DFT results

Crystal	Case	Functional	Remark	Shortest cell edge in the pseudocubic setting [Å]	Intermediate pseudocubic lattice parameter [Å]	Longest pseudocubic lattice parameter [Å]
antipolar orthorhombic (Pbca) ZrO2 with La on 6.25% of the cation sites and compensating vacancies on 1.56% of the O sites	clamped to the polar phase's (001) plane at +1% biaxial strain, in its own lowest orientation, one quasi-random Zr30La2O63 cell	r2SCAN+rVV10	not checked against measurements	5.028	5.137	5.353
centrosymmetric orthorhombic (Pbcn) HfO2 with Ti dopants on 6.25% of the metal sites	clamped to the polar phase's (001) plane at +2% biaxial strain, in its own lowest orientation, one quasi-random Hf30Ti2O64 cell	r2SCAN+rVV10	not checked against measurements	5.098	5.326	5.505
Pca2₁ ZrO2 with 12.5% Ce on the cation sites	clamped to the polar phase's (111) plane at -2% biaxial strain, in its own lowest orientation, one quasi-random Zr28Ce4O64 cell	DFT (LDA)	not checked against measurements	5.048	5.073	5.191
antipolar o-HfO2 (Pbca) with 6.25% of cation sites occupied by Y and 6.25% by Ta	clamped to the polar phase's (001) plane at +2% biaxial strain, in its own lowest orientation, one quasi-random Hf28Y2Ta2O64 cell	DFT (LDA)	not checked against measurements	4.882	5.089	5.292
(Sc, Mo)-codoped t-HfO2 (P42/nmc) with dopants on 12.5% and 6.25% of cation sites, respectively	stress-free, one quasi-random Hf26Sc4Mo2O64 cell	DFT (LDA)	not checked against measurements; the tetragonal cell is distorted, and is tetragonal only on average	5.002	5.023	5.097
polar orthorhombic (Pca21) HfO2 with La on 6.25% of the cation sites and compensating vacancies on 1.56% of the O sites	clamped to the polar phase's (001) plane at 0% biaxial strain, in its own lowest orientation, one quasi-random Hf30La2O63 cell	DFT-PBEsol	not checked against measurements	5.044	5.088	5.259
centrosymmetric orthorhombic (Pbcn) HfO2 with Ce dopants on 12.5% of the metal sites	clamped to the polar phase's (111) plane at +2% biaxial strain, in its own lowest orientation, one quasi-random Hf28Ce4O64 cell	DFT-PBEsol	not checked against measurements	5.058	5.234	5.525
O-deficient, Eu-doped monoclinic ZrO2 (P21/c), 6.25% of cation sites holding Eu and 1.56% of O sites empty for charge neutrality	stress-free, one quasi-random Zr30Eu2O63 cell	DFT-PBEsol	not checked against measurements	5.170	5.219	5.330